Calculated properties

Al$_{8}$Te$_{4}$SeS$_{3}$, two-dimensional crystal by DFT (PBEsol) (remark: doubtful: the cell and its end members may not have kept one structure) → energy of mixing from Al2TeSe and Al2TeS as such sheets -0.609 meV/atom